According to PBEsol, the sodium tin iodide Na2SnI4 (space group Cmmm, orthorhombic) has a density of 4.287 g/cm³, an avg. NN distance rNN of 3.174 Å, an a of 9.041 Å, a cell length b of 12.81 Å, a c-axis lattice parameter of 4.495 Å and a mean distance between the I site and its first-shell neighbors of 3.185 Å.
According to LDA+U, the magnesium titanium oxide MgTiO3 (space group P4mm, tetragonal) (keeping the MgHfO3 lattice) has a calculated Eg^dir of 3.769 eV. When unstrained MgTiO3 (R-3) is measured, the band gap is 3.7 eV (298 K).
According to r²SCAN, the Ni-Ag-Cu compound NiAgCu6 (space group Pmm2, orthorhombic) has a longest Ni–neighbour distance in the first coordination sphere of 2.616 Å.
According to r²SCAN, As2C2NbTi5 (space group Amm2, orthorhombic) has an electronic density of states near the Fermi level (within about 0.2 eV) of 0.399 states/eV per atom.
At the r2SCAN+rVV10 level, the tantalum tungsten vanadium sulfide Ta2WVS8 (space group Imm2, orthorhombic) (under 1.5 GPa) shows an electronic density of states near the Fermi level (within about 0.4 eV) of 0.515 states/eV per atom.
According to HSE06, Cs6F2O8STe (space group F-43m, cubic) ((111) plane strained biaxially by -1.5%) has a mean atomic volume of 24.8 Å³ per atom.
At the r²SCAN level, C4MoSiW2 (space group P3m1, trigonal) (P3m1-type order, 30% pairs of dissimilar atoms) shows a mean atomic volume of 12.1 Å³ per atom.
At the HSE06 level, Ti4Si3O (space group Cmmm) shows a lowest optical phonon frequency at Γ (imaginary shown as negative) of -132.9 cm^-1.
At the r2SCAN+D3(BJ) level, Hf2S2SeTe (space group Cm, monoclinic) (under 2 GPa) shows a longest Te–neighbour distance in the first coordination sphere of 2.857 Å and a ΔV/V of -5.696 %.
According to optB88-vdW, Po3TeY4 (space group Pm-3m, cubic) has a bulk modulus B of 58 GPa.
According to MACE-MPA-0 (machine-learned potential), the copper vanadium selenide Cu3VSe4 (space group Pmn2_1, orthorhombic) has a mean atomic volume of 21.9 Å³ per atom.
At the PBEsol level, the plutonium iridium boride PuIr3B2 (space group P6/mmm, hexagonal) ((0001) plane strained biaxially by +2.4%) shows a lowest optical phonon frequency at Γ (imaginary shown as negative) of 81.60 cm^-1.
At the r2SCAN0 level, TlI-type SSn (+2% (010) biaxial strain, out-of-plane dimension fixed) shows a calculated band-gap energy of 1.94 eV. Experiment gives unstrained SSn (Pnma) a band gap of 1.1 eV.
According to r²SCAN, the Ba-Pd-In compound BaPd2In5 (space group Immm, orthorhombic) has an electronic density of states near the Fermi level (within about 0.2 eV) of 0.318 states/eV per atom.
According to HSE06, TaMoRuCo4Rh (space group Amm2) has a calculated band-gap energy of 0.00 eV.
According to LDA, the magnesium molybdenum nitride MgMoN2 (space group P-6m2, hexagonal) (remark: doubtful: it includes the strain energy of another functional's geometry) has an energy per atom referenced to the P63/mmc atomic arrangement of 462.7 meV/atom.
At the LDA level, the calcium yttrium sulfide Ca2YS3 (space group P-3m1, trigonal) (remark: without LO-TO splitting) shows a highest Γ-point phonon frequency of 322 cm^-1.
At the HSE06 level, the Pt-Pd compound PtPd3 (space group Cmmm, orthorhombic) shows an E_form of -0.03 eV atom⁻¹.
At the MACE-MPA-0 (machine-learned potential) level, TaNbMn2Ni4 (space group P4/mmm) (+1% uniaxial strain along [001], other dimensions held) shows a strain energy Es of 1.237 meV/atom and a uniaxial stress (tension positive) of 3.009 GPa.
According to PBEsol, FNiO3Sr2 (space group P4/nmm, tetragonal) has an isotropic aggregate VS of 3.145 km/s and a θD from the mean sound velocity of 444.2 K.
According to rev-vdW-DF2, BSe (space group R-3m, rhombohedral) (under 3 GPa) has a harmonic mean of the directional hole effective masses of 0.462 m₀.
At the WC level, the Mo-Ag-Co-Al compound Mo2Ag2CoAl3 (space group P4mm, tetragonal) shows an electronic density of states near the Fermi level (within about 0.2 eV) of 0.690 states/eV per atom, a spin polarization near the Fermi level of -10.89 % and a maximum site-projected spin moment of 1.473 μ_B.
At the SevenNet-0 (machine-learned potential) level, the tungsten gallium carbide W2GaC (space group P6_3/mmc, hexagonal) shows an isotropic shear modulus μ (Hill approximation) of 49.81 GPa, a modulus of elasticity (Hill average) of 137.6 GPa, an elastic stiffness c11 of 280.1 GPa, an elastic stiffness c12 of 145.3 GPa, an elastic stiffness c13 of 155.8 GPa and an elastic stiffness c33 of 268.0 GPa.
According to r²SCAN, the Zr-Au-Ga compound Zr2AuGa3 (space group R-3m, rhombohedral) ((11-20) plane strained biaxially by -1.2%) has an electronic density of states near the Fermi level (within about 0.2 eV) of 0.477 states/eV per atom, a strain energy Es of 4.480 meV/atom and an average in-plane stress (tensile positive) of -3.441 GPa.